First-principles data

HISS run on an O vacancy near the interface of monoclinic HfO2(001) on amorphous SiO2, 5.9 Å into the monoclinic HfO2 from interface 1, at a site bonded to 3 Hf (remark: one site in one model; the same calculation in HSE06 missed its lab check) finished: trap level E_t(+2/+1) above E_V of monoclinic HfO2 = 4.14 eV, trap level E_t(+1/0) above E_V of monoclinic HfO2 = 4.69 eV, trap level E_t(0/-1) above E_V of monoclinic HfO2 = 6.19 eV, trap level E_t(-1/-2) above E_V of monoclinic HfO2 = 6.38 eV